compound, space group, system, functional, result
BiMnVO5, "P-1, #2", -, "HSE06, on the structure from r²SCAN+U, of the electrons alone, at long wavelengths", birefringence 0.166; RI 2.126
AgZnGaSe3, "Cm, #8", temperature: 300, DFT-HSE06, "HSE06 BTE lattice thermal conductivity κL in the best-conducting direction at 300 K 3.33 W/m-K; orientation-averaged phonon thermal conductivity at 300 K excluding phonon-isotope scattering (BTE with the HSE06 hybrid functional) 2.92 W/m-K; relative contribution of four-phonon processes to the scattering of heat-carrying modes at 300 K, from the Boltzmann transport equation with HSE06 23.3 %; phonon mean free path at which the normalized cumulative κL reaches 0.5 (BTE with HSE06, T = 300 K) 122.7 nm; phonon thermal conductivity along a at 300 K from the BTE with HSE06 force constants 2.62 W/m-K; κ_lat along the b axis at 300 K from the phonon Boltzmann equation in HSE06 3.33 W/m-K"